r²SCAN run on palladium nickel germanide PdNiGe2 (space group Pmm2), (110) surface, 9.7 Å thick film (remark: doubtful) finished: density of states within about 0.2 eV of the Fermi level = 0.293 states/eV per atom